HSE gives V2WMo2 (space group R-3m) a density of states within about 0.2 eV of the Fermi level of 0.456 states/eV per atom.
rev-vdW-DF2 gives Ca2BiSb2 (space group Immm) (+2.4% biaxial strain in the (100) plane, other dimensions held) a density of states within about 0.2 eV of the Fermi level of 0.475 states/eV per atom, an energy relative to the unstrained cell of 9.794 meV/atom and a mean in-plane stress, positive in tension of 1.937 GPa.
DFT-LDA gives trigonal BaSi₂ (space group P-3m1) a density of states within about 0.2 eV of the Fermi level of 0.369 states/eV per atom and a mean Fermi velocity of 5.752 10⁵ m/s.
HSE predicts that trigonal Mg₂Pd₃Sb (space group P-3m1) has a density of states within about 0.2 eV of the Fermi level of 0.289 states/eV per atom.
GGA-PBEsol predicts that hexagonal Sc₃CuZn₃Si₂ (space group P-62m) has a density of states within about 0.2 eV of the Fermi level of 0.284 states/eV per atom, a shear modulus (Hill average) of 75.76 GPa, a Young's modulus (Hill average) of 184.8 GPa, an elastic constant C11 of 191.8 GPa, an elastic constant C12 of 55.60 GPa and an elastic constant C13 of 75.99 GPa.
GGA-PBEsol predicts that cubic PdAl₂ (space group Fm-3m) (+3.6% isotropic strain within the (001) plane) has a density of states within about 0.2 eV of the Fermi level of 0.393 states/eV per atom, a mean Fermi velocity of 10.24 10⁵ m/s, an energy relative to the unstrained cell of 19.41 meV/atom and a mean in-plane stress, positive in tension of 4.942 GPa.
N12 gives hexagonal LuAuGe (space group P6₃mc) (-1% axial strain in the [1-100] direction) a density of states within about 0.2 eV of the Fermi level of 0.187 states/eV per atom.
rSCAN gives cubic WZn₇ (space group Fm-3m) a density of states within about 0.2 eV of the Fermi level of 0.240 states/eV per atom.
r2SCAN+SOC predicts that tetragonal ScRhPtIn (space group I-4m2) has a density of states within about 0.2 eV of the Fermi level of 0.274 states/eV per atom and a mean Fermi velocity of 7.185 10⁵ m/s.
HSE gives orthorhombic Ba₂Cd₂In (space group Immm) a density of states within about 0.2 eV of the Fermi level of 0.647 states/eV per atom.
HSE predicts that tetragonal Zr₂TiZn (space group P4/mmm) has a density of states within about 0.2 eV of the Fermi level of 0.903 states/eV per atom, a mean Fermi velocity of 3.410 10⁵ m/s, a shear modulus (Hill average) of 37.13 GPa, a Young's modulus (Hill average) of 99.46 GPa, an elastic constant C11 of 152.1 GPa and an elastic constant C12 of 59.67 GPa.
r²SCAN predicts that monoclinic Pd₅Sn (space group C2) has a density of states within about 0.2 eV of the Fermi level of 0.580 states/eV per atom.